DFT results

With r2SCAN+rVV10 shifted to the HSE06 gap, we obtain for C7H8O2S [P-1] a refractive index at long wavelengths of 1.82, an electronic permittivity of 3.33, a refractive index at 589 nm of 1.89, a birefringence at long wavelengths of 0.461, a birefringence at 589 nm of 0.559 and a Abbe number of 15.
Calculations on CaBi₂Se₄ [R-3m] with r2SCAN+rVV10 shifted to the HSE06 gap yield a refractive index at long wavelengths of 3.30, an electronic permittivity of 10.9, a refractive index at 589 nm of 4.06, a birefringence at long wavelengths of 0.178, a birefringence at 589 nm of 0.479 and an onset of direct absorption at 1 per μm of 1.79 eV.
Experimentally, Al(OH)3 (P21/c) has a refractive index of 1.57 (gibbsite, average index) and a size of the birefringence of 0.02 (gibbsite, at 589 nm). Calculations on gibbsite Al(OH)₃ with r2SCAN+rVV10 shifted to the HSE06 gap yield a refractive index at long wavelengths of 1.56, an electronic permittivity of 2.45, a refractive index at 589 nm of 1.57, a birefringence at long wavelengths of 0.024, a birefringence at 589 nm of 0.024 and a Abbe number of 89.
Calculations on LiPbClF₂ [Cmcm] with r2SCAN shifted to the HSE06 gap yield a refractive index at long wavelengths of 1.83, an electronic permittivity of 3.34, a refractive index at 589 nm of 1.87, a birefringence at long wavelengths of 0.080, a birefringence at 589 nm of 0.092 and a Abbe number of 29.
Calculations on K₃Fe₂O₄ [Fdd2] with r2SCAN+U shifted to the HSE06 gap yield a refractive index at long wavelengths of 1.85, an electronic permittivity of 3.43, a refractive index at 589 nm of 1.92, a birefringence at long wavelengths of 0.015, a birefringence at 589 nm of 0.015 and an onset of direct absorption at 1 per μm of 3.49 eV.
Calculations on Rb₃Li₂VF₉ [C2/m] with r2SCAN+U shifted to the HSE06 gap yield a refractive index at long wavelengths of 1.49, an electronic permittivity of 2.22, a refractive index at 589 nm of 1.50, a birefringence at long wavelengths of 0.012, a birefringence at 589 nm of 0.013 and a Abbe number of 58.
Calculations on CsTlSiF₆ [P312] with r2SCAN shifted to the HSE06 gap yield a refractive index at long wavelengths of 1.48, an electronic permittivity of 2.19, a refractive index at 589 nm of 1.50, a birefringence at long wavelengths of 0.009, a birefringence at 589 nm of 0.007 and a Abbe number of 48.
Calculations on CsNa₂AgCl₄ [Cmcm] with r2SCAN+rVV10 shifted to the HSE06 gap yield a refractive index at long wavelengths of 1.67, an electronic permittivity of 2.80, a refractive index at 589 nm of 1.70, a birefringence at long wavelengths of 0.013, a birefringence at 589 nm of 0.014 and a Abbe number of 41.
With r2SCAN+rVV10 shifted to the HSE06 gap, we obtain for RbKCaCl4 [I4mm] a refractive index at long wavelengths of 1.58, an electronic permittivity of 2.49, a refractive index at 589 nm of 1.60, a birefringence at long wavelengths of 0.005, a birefringence at 589 nm of 0.005 and a Abbe number of 46.
Calculations on NaBi(CO₃)₂ [C2/c] with r2SCAN shifted to the HSE06 gap + spin-orbit coupling yield a refractive index at long wavelengths of 1.86, an electronic permittivity of 3.46, a refractive index at 589 nm of 1.91, a birefringence at long wavelengths of 0.244, a birefringence at 589 nm of 0.266 and a Abbe number of 25.
With r2SCAN+rVV10 shifted to the HSE06 gap, we obtain for Cs₅HBr₄ [I4/mmm] a refractive index at long wavelengths of 1.63, an electronic permittivity of 2.64, a refractive index at 589 nm of 1.66, a birefringence at long wavelengths of 0.003, a birefringence at 589 nm of 0.006 and a Abbe number of 28.
Calculations on Ba₂CrPaS₆ [P2₁/c] with r2SCAN shifted to the HSE06 gap yield a refractive index at long wavelengths of 2.70, an electronic permittivity of 7.31, a refractive index at 589 nm of 3.13, a birefringence at long wavelengths of 0.015, a birefringence at 589 nm of 0.035 and an onset of direct absorption at 1 per μm of 2.30 eV.